intermetallic LaAu4Pd (F-43m, #216)
functional: revTPSS
electronic density of states near the Fermi level (within about 0.2 eV): 0.530 states/eV per atom

Li3H3ICl2Br3 (Cm, #8)
functional: PET-OMat-S (machine-learned potential)
Hill-averaged shear modulus GH: 4.68 GPa
Young's modulus (Voigt–Reuss–Hill average): 12.06 GPa
maximum phonon frequency at Γ (simulation cell): 2482 cm⁻¹
excess enthalpy over a mechanical mixture of Cm LiHClBr and Cm LiHIBr: 3.763 meV per atom
νH: 0.289
vL (polycrystal): 2.498 km/s

Cu2ZnGeTe4 (I-42m), -4.5% uniaxial strain along [110]
functional: HISS
volume: 26.5 Å³ per atom

ordered Ge0.5Sn2.5C (P3m1, #156)
functional: MACE-MPA-0 (machine-learned potential)
remark: without LO-TO splitting
highest phonon wavenumber at q = 0 (without LO–TO splitting): 538 cm⁻¹

Ti2SiGe3 (Cm)
functional: hybrid DFT (HSE06)
remark: doubtful: it includes the strain energy of another functional's geometry
formation energy per atom: -0.27 eV per atom

intermetallic TaMoZnPt (Pmmm, #47)
functional: hybrid DFT (HSE06)
calculated VBM–CBM gap: 0.00 eV

RbKO (rubidium potassium oxide) (P4_2/mmc, #131)
functional: DFT (r2SCAN)
volume: 23.7 Å³ per atom

intermetallic Ti4Al3 (P6/mmm, #191)
functional: DFT (PBEsol)
elastic tensor component C33: 235.8 GPa
elastic tensor component C44: 90.39 GPa
νH: 0.185
vL (polycrystal): 7.885 km/s
transverse elastic wave velocity in the polycrystal: 4.903 km/s
Debye temperature (elastic): 639.9 K

intermetallic NbV2Al3 (C2/m, #12)
functional: DFT (LDA)
remark: doubtful: it includes the strain energy of another functional's geometry
excess enthalpy over a mechanical mixture of Cmmm VAl and Cmmm NbAl: 8.414 meV per atom

Ga2NP (P3m1)
functional: DFT (r2SCAN)
remark: doubtful: the average over energy may be far from the value at the Fermi level itself, and can even change the other way
electronic density of states near the Fermi level (within about 0.2 eV): 0.065 states/eV per atom

CsI2 (cesium iodide) (C2/m, #12), (100) in-plane biaxial strain of +1%
functional: DFT (r2SCAN)
longest center-to-vertex distance in the Cs coordination polyhedron: 4.346 Å
strain perpendicular to the (100) plane: -0.555 %

intermetallic Nb4Co (Fmmm, #69)
functional: PET-OMat-S (machine-learned potential)
volume: 16.7 Å³ per atom

paraelectric barium aluminate, -1.5% [0001] uniaxial strain
functional: DFT (PBEsol)
remark: without LO-TO splitting
highest phonon wavenumber at q = 0 (without LO–TO splitting): 1001 cm⁻¹

ordered CdSn0.5Si0.5P2 (I-4, #82)
functional: HISS
calculated VBM–CBM gap: 2.37 eV

MgAs2 (magnesium arsenide) (I4_122, #98)
functional: mBEEF
hole effective mass mh* harmonically averaged over directions: 0.384 m_e

BaGa2O4 (barium gallate) (P6_322, #182), using the BaAl2O4 cell parameters
functional: hybrid DFT (HSE06)
mean nearest-neighbour distance: 1.946 Å
average Ga-site bond length (4 nearest neighbors): 1.810 Å

TaW2 (Fd-3m)
functional: hybrid DFT (HSE06)
volume: 17.2 Å³ per atom

SrPb2Te3 (strontium lead telluride) (P-3m1, #164)
functional: AM05
calculated VBM–CBM gap: 1.29 eV

intermetallic SrNiCu2 (R3m, #160)
functional: hybrid DFT (HSE06)
Debye temperature (elastic): 256.0 K

ZrNi2Si2 (I4/mmm), at 10 GPa
functional: DFT (PBEsol)
lowest optical-branch frequency at the BZ center (negative for an imaginary mode): 190.5 cm⁻¹

Ba4TeO3 (Pm-3m)
functional: revPBE0
calculated VBM–CBM gap: 3.49 eV

intermetallic IrSn2 (I4/mcm, #140), using the CoSn2 cell parameters
functional: hybrid DFT (HSE06)
calculated VBM–CBM gap: 0.00 eV
measured: unstrained IrSn2 (Fm-3m): band gap = 0 eV (a metal, no gap)

SnScSbTe4 (R3m, #160), -1% [0001] uniaxial strain
functional: rVV10
lowest optical-branch frequency at the BZ center (negative for an imaginary mode): 32.24 cm⁻¹

intermetallic LiHfIrSn (F-43m, #216)
functional: DFT (LDA)
hole effective mass mh* harmonically averaged over directions: 0.627 m_e
Hill-averaged shear modulus GH: 88.41 GPa
Young's modulus (Voigt–Reuss–Hill average): 227.7 GPa
elastic tensor component C11: 251.6 GPa
elastic tensor component C12: 142.3 GPa